Calculated properties

Formula, Space group, Case, Functional, Remark, Result
AcNiZn2, Pnma, -, DFT-r2SCAN, -, energy width of the hyperbolic regime 0.00 eV; chroma 1; perceptual lightness L* 82; redness (a*) -1; CIELAB b* 1; lowest plasma energy E_p over electric-field directions 2.24 eV
Y₄NiAu₃, #38, -, DFT-r2SCAN, -, average volume per atom 22.9 Å³/atom
gold trisulfide (Au₂S₃), #5, "(11-1) slab, differently terminated", r2SCAN+rVV10, may be polar, surface energy γ 0.26 J/m²
BaSr(O2)2, C2/m, -, r2SCAN+rVV10, -, computed band gap E_g 3.13 eV
zinc polonide (ZnPo), #216, -, Boltzmann equation in r2SCAN+rVV10, -, "r2SCAN BTE coherent share of κ_lat at 300 K 1.00 %; κ_L,max/κ_L,min at 300 K (r2SCAN, BTE) 1.00; lattice thermal conductivity along the least conductive direction at 300 K (BTE, r2SCAN) 10.98 W m-1 K-1; ⟨Γ/ω⟩ (phonon BTE, r2SCAN, 300 K) 1.00 %; mean phonon thermal conductivity κ_ph at 300 K calculated using r2SCAN with van der Waals corrections 10.98 W m-1 K-1"
InIrO₄, #14, -, r2SCAN+DMFT at 600 K, -, change in resistivity ρ on lowering the assumed scattering rate from Γ to Γ/10 60 %
ZrCuSiAs-type LaZnAsO(101) slab, -, -, DFT-r2SCAN, -, surface energy γ 0.85 J/m²
Ta₄Ru(211) slab, #87, -, DFT-r2SCAN, -, surface energy γ 2.98 J/m²
MnPt₂Au, #123, -, "Meep, on r2SCAN", -, extinction ratio of the wire-grid polariser at a wavelength of 248 nm 21.3 dB; transmission of the wire grid at 248 nm 45 %
ZrReSi, #189, -, DFT-r2SCAN, -, average volume per atom 16.0 Å³/atom
Zr₄BN, #119, -, DFT-r2SCAN, -, mass per unit volume 6.15 g/cm3; formation energy with respect to competing phases 114 meV atom⁻¹; cohesive energy per atom 6.47 eV/atom; DOS at the Fermi level 0.75 per eV per atom
sodium carbodiimide (Na₂CN₂), #139, -, DD-r2SCANH, -, "DD-r²SCANH direct–fundamental gap difference E_g,dir − E_g 0.61 eV"
LiPbP₃O₉, #2, -, r2SCAN+rVV10, -, mass per unit volume 4.32 g/cm3; formation energy with respect to competing phases 0 meV atom⁻¹; cohesive energy per atom 5.25 eV/atom
Sc₅O, #15, -, "Meep, on r2SCAN", -, contrast for dense lines and spaces on the mask 94.6 %; mask-induced best-focus difference between two pitches 11.6 nm
rock-salt indium mononitride, #225, -, phonons at Γ and the response to a field (r2SCAN), -, static dielectric constant ε_s (AMSET input) 34.5; effective energy of the polar optical phonons 69 meV
LaNi₂Si, #166, -, DFT-r2SCAN, -, mass per unit volume 6.80 g/cm3; formation energy with respect to competing phases -13 meV atom⁻¹; cohesive energy per atom 5.14 eV/atom; DOS at the Fermi level 0.57 per eV per atom
Fe₄Al₃Si, #139, -, DFT-r2SCAN, -, largest atomic magnetic moment 1.80 Bohr magnetons; saturation magnetisation μ_0M_s 0.00 T; absolute spin polarisation at the Fermi level 0.00 %; E(lowest non-FM order) − E(FM) -37 meV per magnetic atom
Er₂SI₂, #166, -, rev-vdW-DF2, 4f moments left out, total magnetic moment per atom 0.00 μB per atom
olivine-type lithium manganese arsenate(101) slab, -, -, r2SCAN+U, -, IP 4.95 eV
Y2Hf3N4, P-3m1, (10-12) surface, DFT-r2SCAN, -, E_vac − E_F 2.76 eV
SrNi₃Ge₂, #194, -, DFT-r2SCAN, -, average volume per atom 16.6 Å³/atom
Al₂SiSe, #122, -, r2SCANh, -, enthalpy of formation -0.39 eV/atom
CdAl₄Sb₄S, #160, -, Boltzmann equation in r2SCAN, -, "r2SCAN BTE coherent share of κ_lat at 300 K 0.47 %; κ_L,max/κ_L,min at 300 K (r2SCAN, BTE) 1.96; lattice thermal conductivity along the least conductive direction at 300 K (BTE, r2SCAN) 7.54 W m-1 K-1; ⟨Γ/ω⟩ (phonon BTE, r2SCAN, 300 K) 0.68 %; Tr(κ_L)/3 (r2SCAN, T = 300 K) 12.36 W m-1 K-1"
CuTi₂O₂(PO₄)₂, #14, -, r2SCANh, -, average volume per atom 11.7 Å³/atom